Simulation summary

When Pb3SnTe4 [P4/mmm] (+2.4% biaxial strain in the (001) plane, other dimensions held) is calculated with DFT-PBE, the direction-averaged hole mass mh (harmonic mean) is 0.112 m₀ and the mean in-plane normal stress in the tension-positive convention is 2.329 GPa. When ordered Sn₀.₇₅Ge₀.₂₅O₂ [Pmmm, no. 47] is calculated with DFT-PBEsol, the direction-averaged hole mass mh (harmonic mean) is 1.515 m₀. We ran DFT-PBE on InCu₇O₄ (indium copper oxide) [C2/m, no. 12] and found that its direction-averaged hole mass mh (harmonic mean) is 1.393 m₀. When ZrSn₄S₁₀ (zirconium tin sulfide) [P-3m1, no. 164] is calculated with vdW-DF, the direction-averaged hole mass mh (harmonic mean) is 1.656 m₀.